First-principles data

r²SCAN-D4//ωB97X-D3(BJ) predicts that the electron-induced loss of a singly charged chlorine cation from gas-phase MgHCl leaving neutral MgH and 2 free electrons (remark: not checked against measurements) has a thermochemical threshold Eth(0 K) of 17.84 eV.
PBE0-D3(BJ)//ωB97X-D3(BJ) gives the gas-phase DI channel e⁻ + MnI3 → 2e⁻ + MnI2⁺ + I (remark: not checked against measurements; includes a large, rough spin-orbit shift) a thermochemical threshold Eth(0 K) of 10.27 eV.
r²SCAN+rVV10 gives scandium-doped HfO2 in the polar Pca2_1 phase, Sc on 12.5% of cation sites with compensating V_O on 3.12% of O sites ((001) growth plane, +2% biaxial strain, disorder represented by a single quasi-random Hf28Sc4O62 supercell) (remark: not checked against measurements) a cell length a of 5.309 angstrom, a unit-cell parameter b of 5.130 angstrom and a lattice constant c of 4.998 angstrom.
RPBE on r²SCAN geometries gives the coherent twin boundary on (111) in AuCu3 in Pm-3m, no. 221 (compressed by 3% perpendicular to the plane, with the work term for that constant stress included) (remark: not checked against measurements) a fault energy per unit area of 35.5 mJ/m².
harmonic transition-state theory on r²SCAN+rVV10//rev-vdW-DF2 gives c-C5H5(a) + O(a) → c-[CCHCHCHCH](a) + OH(a) on Ir(111) (remark: the same calculation in rev-vdW-DF2 missed its lab check on barriers) a base-10 logarithm of the per-site forward rate constant in s⁻¹ at 200 °C and unit coverages of -4.5, a base-10 logarithm of the per-site forward rate constant in s⁻¹ at 300 °C and unit coverages of -1.3, a base-10 logarithm of the per-site forward rate constant in s⁻¹ at 400 °C and unit coverages of 0.9 and a log10 of the site-normalized backward rate constant in s⁻¹ at unit coverages, 300 °C of 5.5.
HSE06 band edges on the r²SCAN+rVV10 line-up gives a tetragonal BaTiO3(001) film (space group P4mm) between two short-circuited RuO2-terminated SrRuO3(001) electrodes (17 cation planes thick, ending in BaO, cubic perovskite SrRuO3 strained to fit the film, abrupt single-domain model, with La in place of all the outermost cations at its top interface, polarized away from the top interface) (remark: this method missed its lab check; sensitive to spin; a band edge is near the Fermi level in r2SCAN+rVV10, so carriers may spill into the film) an electron barrier height for polarization directed away from the interface of 0.77 eV, an electron injection barrier at the electrode to which the polarization points of 0.54 eV, a p-type Schottky barrier with polarisation pointing away from the interface of 2.56 eV and a p-type Schottky barrier with polarisation pointing towards the interface of 2.79 eV.
detailed balance with unit sticking on optB88-vdW//rev-vdW-DF2 predicts that Al(C2H5)2Cl adsorbed on Al/Ni-terminated NiAl(110) (remark: the same calculation in rev-vdW-DF2 missed its lab check on binding energies) has a log10(kd/s⁻¹) for desorption at 200 °C of 3.1, a log10(kd/s⁻¹) for desorption at 300 °C of 5.6 and a log10(kd/s⁻¹) for desorption at 400 °C of 7.3.
DD-RSH-CAM predicts that W on Ta's site in Ta3N5 in Cmcm (on the 8f site with 6 N neighbours at a mean 2.09 Å) (remark: spin-orbit coupling matters here, and is left out; less sure for a partly filled d or f shell) has an E(0/+) - E_VBM of 2.19 eV and an E_CBM - E(0/+) of 0.11 eV.
HSE06 on r²SCAN geometries (VASP) predicts that Tl on Si's site at the intrinsic stacking fault on (111) in SiC (silicon carbide) in F-43m, no. 216 (charge state -1) (remark: not checked against measurements; uncertain by about 0.01 eV from the potential step across the fault) has a dopant segregation energy at the site closest to the fault plane, taken from the side of the polar fault with the lower dopant energy, negative values meaning segregation is favored of 0.104 eV and a dopant segregation energy at the most favorable site near the fault, taken from the side of the polar fault with the lower dopant energy, negative values meaning segregation is favored of -0.034 eV.
ωB97X-D3(BJ) predicts that gaseous MoO2(Me-amd) (name: (N,N'-dimethylacetamidinato)dioxomolybdenum) has a zero-point energy correction of 3.773 eV.
RPBE//rev-vdW-DF2 gives CH3CH adsorbed on Ni(111) (remark: the same calculation in rev-vdW-DF2 missed its lab check) a formation energy relative to CH4(g) and H2(g) of 2.16 eV.
LDA gives magnesium- and tantalum-codoped wurtzite AlN, with 25% and 12.5% of cation sites occupied, respectively (single-domain (0001) epitaxial film, +1% biaxial strain, alloy modeled by one Al30Mg12Ta6N48 SQS) (remark: not checked against measurements) a stiffness tensor element c11 of 291 GPa, a stiffness tensor element c12 of 127 GPa, a stiffness tensor element c13 of 119 GPa, a stiffness tensor element c33 of 183 GPa and a stiffness tensor element c44 of 96 GPa.
RPBE + dilute-defect thermodynamics gives a Pd(i) center in Al3Pd2 in P-3m1, no. 164 (interstitial void site, not a split interstitial, lowest-energy configuration found) (remark: not checked against measurements) an effective formation energy at 300 °C in the stoichiometric crystal of 0.50 eV, an apparent activation energy of defect formation at 300 °C for a 0.2 at.% Al excess of 0.80 eV and an apparent activation energy of defect formation at 300 °C for a 0.2 at.% Pd excess of 0.00 eV.
LC-ωPBE-D3(BJ)/SMD//B3LYP-D4 predicts that the aqueous cleavage of the Ge-Ge bond of Ge(GeH3)(OH)2-GeH3 (a cluster model of germanium) by acid hydrolysis with H3O⁺ (3 additional explicit waters, etchant concentration 1 mol/L, associative mechanism, alternative to the lowest-energy path located) (remark: this method missed its lab check; probably too high, as the hydronium must stay beside the bond; ωB97M-V's barriers for Ge and SiGe are far above those from measured etch rates) has a ΔG‡(25 °C, largest rise from reactants or any earlier minimum) of 195.6 kJ/mol.
B2GP-PLYP-D3(BJ)//ωB97X-D3(BJ) predicts that the gas-phase ion-pair formation e⁻ + RhCp(CO)(OH2) → Rh(CO)(OH2)⁺ + Cp⁻ + e⁻ (remark: not checked against measurements; a ground state's spin is unsure) has a thermochemical threshold Eth(0 K) of 8.46 eV.
r²SCAN+rVV10 gives polar orthorhombic (Pca21) Hf0.5Zr0.5O2 with Zn on 9.38% of the cation sites and compensating vacancies on 4.69% of the O sites (stress-free, one quasi-random Zr15Hf14Zn3O61 cell) (remark: linear only in small fields) an average low-frequency dielectric constant at constant strain of 24.8, a static relative permittivity εr along the long axis a at constant strain of 21.3, a κ along b (static, fixed strain) of 24.9 and an εc at fixed strain (static, polar axis) of 28.3.